| Compound | Space group | System | Method | Remark | Unstable stacking fault energy (relaxed only along the normal) [mJ/m²] |
|---|---|---|---|---|---|
| VSi₂ | P6₂22 | shear displacement of 1/3[2-1-10] across the (01-10) slip plane, d = 0.64 Å between the atomic planes on either side of the cut | PBEsol on r²SCAN geometries | not checked against measurements | 3050 |